Calculated properties

DFT (PBEsol) run on Al2Ga4P3As3 (P1), -3% uniaxial strain along [010], other dimensions held finished: hole mass (harmonic mean over directions) = 0.205 m_e, energy relative to the unstrained cell = 9.185 meV/atom, uniaxial stress, positive in tension = -4.651 GPa
revTPSS run on ordered W0.5Mo0.5O3, 2D sheet finished: hole mass (harmonic mean over directions) = 1.190 m_e